Calculated properties

We ran r2SCAN on Ba2Mg(BO3)2 [R-3m] and found that its energy offset between the first and second valence bands is 0.21 eV.
We ran r2SCAN on Bi4V2O11 [P-1] and found that its Bi 6s orbital occupancy per atom is 1.8, its occupied Bi 6s band center relative to the valence band maximum is -8.03 eV, its Bi 6p orbital occupancy per atom is 1.2, its occupied Bi 6p band center relative to the valence band maximum is -3.65 eV, its V 3d orbital occupancy per atom is 2.9 and its occupied V 3d band center relative to the valence band maximum is -3.69 eV.